r²SCAN predicts that Hf₂N₂S (P-3m1) has a Hf–N nearest-neighbor distance of 2.11 angstrom and a Hf–S nearest-neighbor distance of 2.81 angstrom. r²SCAN gives RhZn2Ga (P63/mmc) a Rh–Ga nearest-neighbor distance of 2.41 angstrom and a Rh–Zn nearest-neighbor distance of 2.59 angstrom. r²SCAN+rVV10 gives C₈H₈HoNO₉ (P-1) a H–O nearest-neighbor distance of 0.97 angstrom, a N–H nearest-neighbor distance of 1.03 angstrom, a H–C nearest-neighbor distance of 1.08 angstrom, a C–O nearest-neighbor distance of 1.25 angstrom, a shortest C–C distance of 1.37 angstrom and a Ho–O nearest-neighbor distance of 2.27 angstrom. r²SCAN+rVV10 gives HoSI (Pmmn) a Ho–S nearest-neighbor distance of 2.69 angstrom and a Ho–I nearest-neighbor distance of 3.01 angstrom. r²SCAN+rVV10 gives Rb₄Ce₃ScSe₈ (R-3m) a Sc–Se nearest-neighbor distance of 2.80 angstrom, a Ce–Se nearest-neighbor distance of 2.97 angstrom and a Rb–Se nearest-neighbor distance of 3.39 angstrom. r²SCAN gives CaAg₆Ga₂ (P4/mmm) a shortest Ga–Ga distance of 2.48 angstrom, an Ag–Ga nearest-neighbor distance of 2.61 angstrom, a shortest Ag–Ag distance of 2.90 angstrom and a Ca–Ga nearest-neighbor distance of 3.25 angstrom. r²SCAN+rVV10 gives Sr₆As₂PI₃ (C2/m) a Sr–P nearest-neighbor distance of 3.02 angstrom, a Sr–As nearest-neighbor distance of 3.07 angstrom and a Sr–I nearest-neighbor distance of 3.51 angstrom. r²SCAN predicts that Sc2Co2Cu (P4/mbm) has a shortest Co–Co distance of 2.35 angstrom, a Sc–Co nearest-neighbor distance of 2.56 angstrom and a Co–Cu nearest-neighbor distance of 2.61 angstrom. r²SCAN+rVV10 predicts that NaCu₂NpCl₈ (P-1) has a Cu–Cl nearest-neighbor distance of 2.23 angstrom, a Np–Cl nearest-neighbor distance of 2.56 angstrom and a Na–Cl nearest-neighbor distance of 2.74 angstrom. r²SCAN+rVV10 gives TlSbP₂Se₆ (P2₁) a P–Se nearest-neighbor distance of 2.13 angstrom, a Sb–Se nearest-neighbor distance of 2.68 angstrom and a Tl–Se nearest-neighbor distance of 3.30 angstrom. r²SCAN predicts that Mg₂Zn₅Ga₃ (Ibam) has a Zn–Ga nearest-neighbor distance of 2.42 angstrom and a Mg–Zn nearest-neighbor distance of 2.94 angstrom. r²SCAN gives Y2Sc3 (R-3m) a shortest Sc–Sc distance of 3.32 angstrom and a shortest Y–Y distance of 3.43 angstrom. r²SCAN predicts that Cu₆Ga₆Sn (Immm) has a shortest Cu–Cu distance of 2.53 angstrom, a Cu–Ga nearest-neighbor distance of 2.55 angstrom, a shortest Ga–Ga distance of 2.58 angstrom and a Ga–Sn nearest-neighbor distance of 2.99 angstrom. r²SCAN predicts that CeNd₂PmN₄ (P2/m) has a Ce–N nearest-neighbor distance of 2.50 angstrom, a Pm–N nearest-neighbor distance of 2.54 angstrom and a Nd–N nearest-neighbor distance of 2.56 angstrom. r²SCAN+rVV10 predicts that C₅H₄BrNO (Pna2₁) has a H–O nearest-neighbor distance of 1.02 angstrom, a C–H nearest-neighbor distance of 1.08 angstrom, a C–N nearest-neighbor distance of 1.31 angstrom, a C–O nearest-neighbor distance of 1.33 angstrom and a C–Br nearest-neighbor distance of 1.90 angstrom. r²SCAN gives CaRh₆P₄ (P-6m2) a Rh–P nearest-neighbor distance of 2.34 angstrom and a Ca–P nearest-neighbor distance of 2.93 angstrom. r²SCAN+rVV10 gives C₉H₁₁BrN₂O₃ (P-1) a C–Br nearest-neighbor distance of 1.88 angstrom. r²SCAN predicts that Pb2O3 (Pmn21) has a Pb–O nearest-neighbor distance of 2.24 angstrom. r²SCAN gives VCr₂Si (Ama2) a V–Cr nearest-neighbor distance of 2.27 angstrom, a shortest Cr–Cr distance of 2.28 angstrom and a Cr–Si nearest-neighbor distance of 2.53 angstrom. r²SCAN gives Ca₅Rh₁₂Ga₇ (R-3m) a Rh–Ga nearest-neighbor distance of 2.48 angstrom, a Ca–Rh nearest-neighbor distance of 3.05 angstrom and a Ca–Ga nearest-neighbor distance of 3.22 angstrom. r²SCAN predicts that Ca₂Pt₅P₂ (P4/mmm) has a shortest P–P distance of 2.22 angstrom, a Pt–P nearest-neighbor distance of 2.38 angstrom and a Ca–Pt nearest-neighbor distance of 2.93 angstrom. r²SCAN gives LaPt₂Zn₄ (P4₂/mnm) a Pt–Zn nearest-neighbor distance of 2.59 angstrom and a La–Pt nearest-neighbor distance of 3.01 angstrom. r²SCAN predicts that Na₁₀SrSi₁₂ (I-43m) has a shortest Si–Si distance of 2.50 angstrom, a Sr–Si nearest-neighbor distance of 2.96 angstrom and a Na–Si nearest-neighbor distance of 3.08 angstrom. r²SCAN+rVV10 predicts that Y₄Bi₂N (I4/mmm) has an Y–N nearest-neighbor distance of 2.33 angstrom and an Y–Bi nearest-neighbor distance of 3.16 angstrom.